Computed values

Q: What does r2SCAN+D4 give for 1T-NbTe2 (P-3m1) (remark: the magnetic order is undecided)?
A: The largest site-resolved magnetic moment is 0.23 μ_B, the μ0M is 0.00 T, the magnitude of the spin polarization at the Fermi level is 0.00 % and the energy gain of the FM state over the most stable alternative spin configuration is -2 meV per magnetic atom.

Q: What does r2SCAN+rVV10 give for SnV2I6 (No. 162) (remark: the magnetic order is undecided)?
A: The largest site-resolved magnetic moment is 2.68 μ_B, the μ0M is 0.22 T and the energy gain of the FM state over the most stable alternative spin configuration is 0.0 meV per magnetic atom.

Q: What does DFT (r2SCAN) give for Mg3NiSi4P8 (C2) (remark: the magnetic order is undecided)?
A: The largest site-resolved magnetic moment is 1.19 μ_B and the μ0M is 0.07 T.

Q: What does r2SCAN+rVV10 give for 4Hc-TaSe2 (No. 186) (remark: the magnetic order is undecided)?
A: The largest site-resolved magnetic moment is 0.40 μ_B.

Q: What does r2SCAN+rVV10 give for Rb2LaCo4Ge4 (No. 139)?
A: The largest site-resolved magnetic moment is 1.25 μ_B, the μ0M is 0.00 T, the magnitude of the spin polarization at the Fermi level is 0.00 % and the energy gain of the FM state over the most stable alternative spin configuration is -37.4 meV per magnetic atom.

Q: What does DFT (r2SCAN) give for Gd15TiSi8O40 (No. 1) (remark: the magnetic order is undecided)?
A: The largest site-resolved magnetic moment is 6.88 μ_B, the μ0M is 0.51 T and the energy gain of the FM state over the most stable alternative spin configuration is -2 meV per magnetic atom.

Q: What does hybrid DFT (HSE06) give for Mg2Ni2Ta2O9 (No. 165) (remark: the magnetic order is undecided)?
A: The largest site-resolved magnetic moment is 1.71 μ_B, the μ0M is 0.00 T and the energy gain of the FM state over the most stable alternative spin configuration is 0.0 meV per magnetic atom.

Q: What does DFT (r2SCAN) give for LaGdUO6 (No. 12)?
A: The largest site-resolved magnetic moment is 6.85 μ_B, the μ0M is 0.00 T and the energy gain of the FM state over the most stable alternative spin configuration is -1 meV per magnetic atom.

Q: What does DFT (r2SCAN) give for FeNiAl2 (R-3m)?
A: The largest site-resolved magnetic moment is 1.29 μ_B, the μ0M is 0.00 T, the magnitude of the spin polarization at the Fermi level is 0.00 % and the energy gain of the FM state over the most stable alternative spin configuration is -98.4 meV per magnetic atom.

Task: estimate the DFT (r2SCAN) result for MnTaN2 (No. 63).
Answer: largest site-resolved magnetic moment 3.44 μ_B, μ0M 0.00 T, magnitude of the spin polarization at the Fermi level 0.00 % and energy gain of the FM state over the most stable alternative spin configuration -47 meV per magnetic atom

Q: What does DFT (r2SCAN) give for Zr4Co7Sn4 (P-43m)?
A: The largest site-resolved magnetic moment is 1.41 μ_B, the μ0M is 0.32 T, the magnitude of the spin polarization at the Fermi level is 14 % and the energy gain of the FM state over the most stable alternative spin configuration is 11 meV per magnetic atom.

Task: estimate the r2SCAN+rVV10 result for CoNi23Ga12Sb12 (C2/m) (remark: the magnetic order is undecided).
Answer: largest site-resolved magnetic moment 0.62 μ_B, μ0M 0.01 T, magnitude of the spin polarization at the Fermi level 2 % and energy gain of the FM state over the most stable alternative spin configuration 0.0 meV per magnetic atom

Q: What does DFT (r2SCAN) give for W2Mn4Fe8Si4Bi5 (No. 65)?
A: The largest site-resolved magnetic moment is 3.50 μ_B, the μ0M is 1.07 T, the magnitude of the spin polarization at the Fermi level is 37 % and the energy gain of the FM state over the most stable alternative spin configuration is 22 meV per magnetic atom.

Task: estimate the DFT (r2SCAN) result for Ba2(O2)3 (No. 12) (remark: the magnetic order is undecided).
Answer: largest site-resolved magnetic moment 0.35 μ_B, μ0M 0.18 T, magnitude of the spin polarization at the Fermi level 100 % and energy gain of the FM state over the most stable alternative spin configuration 1 meV per magnetic atom

Task: estimate the hybrid DFT (HSE06) result for Cu3Ta4O12 (No. 71).
Answer: largest site-resolved magnetic moment 0.75 μ_B and μ0M 0.05 T

Task: estimate the DFT (r2SCAN) result for BaAg(SO4)2 (No. 12).
Answer: largest site-resolved magnetic moment 0.48 μ_B, μ0M 0.00 T and energy gain of the FM state over the most stable alternative spin configuration -31 meV per magnetic atom